First-principles data

r2SCAN+rVV10 run on AgBSe2 [P21, monoclinic] finished: ratio of bulk modulus to shear modulus = 1.83, longitudinal sound velocity = 2.93 km/s, transverse elastic wave velocity vt = 1.65 km/s, Debye-averaged speed of sound = 1.83 km/s, Debye temp. = 197 K, glass limit of κ_lat = 0.45 W/mK
r2SCAN+U run on Cs3NpF6 [C2/m] finished: fluorine 2p occupation number per atom = 5.7, DOS-weighted average of E − E_VBM over occupied F 2p states = -5.62 eV
DFT (r2SCAN) run on Ti2VIr3 [Pmmm, orthorhombic] finished: absolute value of the nuclear quadrupole coupling constant of vanadium = 1.46 MHz, highest ν_NQR(V) = 0.299 MHz
DFT (r2SCAN) run on CaFe2Sb2(PO4)6 [R-3], 121Sb Mössbauer spectrum finished: isomeric shift of Sb referred to InSb = 9.49 mm/s, quadrupole coupling eQV_zz at the Sb site = -0.34 mm/s, principal EFG component Vzz at the Sb site = 0.77 ×10²¹ V/m², EFG asymmetry parameter η at the Sb site = 0.00
r2SCAN+U run on NpSnBr6 [P-31c, trigonal] finished: average Bader volume per Np atom = 19.8 Å^3, average Bader volume per Sn atom = 23.6 Å^3, average Bader volume per Br atom = 39.2 Å^3
r2SCAN+rVV10 run on Cs3SiS3 [C2/m, monoclinic] finished: cesium 5p occupation number per atom = 6.0, DOS-weighted average of E − E_VBM over occupied Cs 5p states = -8.38 eV, silicon 3p occupation number per atom = 2.3, sulfur 3p occupation number per atom = 5.1, DOS-weighted average of E − E_VBM over occupied S 3p states = -1.68 eV
r2SCAN+rVV10 run on C18H12CrF6 [P-1, triclinic] finished: chromium 3d occupation number per atom = 4.9, DOS-weighted average of E − E_VBM over occupied Cr 3d states = -1.16 eV, carbon 2p occupation number per atom = 2.3, DOS-weighted average of E − E_VBM over occupied C 2p states = -6.60 eV, hydrogen 1s occupation number per atom = 0.6, DOS-weighted average of E − E_VBM over occupied H 1s states = -7.45 eV
DFT (r2SCAN) run on Fe2Ni3Rh [Cmmm] finished: E_f = -0.1 eV/atom
r2SCAN+U+rVV10 run on Ti2I3Cl3 [Pm] finished: electron effective mass along [010] = 5.1 m0, me* along [101] = 9.5 m0, effective electron mass at 5° to the [10−1] direction = 13 m0
DFT (r2SCAN) run on YbRh3C [Pm-3m, cubic] finished: ρ = 11.6 g/cm^3
r2SCAN+U run on Mg2TaMoO6 [R3, rhombohedral] finished: energy offset ΔE to the next same-spin valence band = 0.00 eV
DFT (r2SCAN) run on YbMgF4 [C2/c, monoclinic] finished: ρλ figure of merit along the worst transport axis = 249 ×10⁻¹⁶ Ω m²
r2SCAN+rVV10 run on Pb3Bi2Te2Se4 [R-3m, rhombohedral] finished: nearest-neighbour Bi–Te distance = 3.04 Å, nearest-neighbour Pb–Se distance = 3.06 Å
DFT (r2SCAN) run on Rh5Sn7 [I4mm, tetragonal] finished: mean atomic volume = 20 Å3/atom
DFT (r2SCAN) run on Ca2MgPd3As4 [P-4m2] finished: ε″ (interband, 3 eV) = 8.3, ε″ (interband, 5 eV) = 7.3
r2SCAN+rVV10 run on InPTe4 [P-42c] finished: band gap pressure coefficient = -317 meV/GPa, calculated ∂Eg/∂(ln V) = 4.84 eV, calculated direct band gap deformation potential ∂Eg,dir/∂ln V = 5.86 eV, bulk modulus B = 15.3 GPa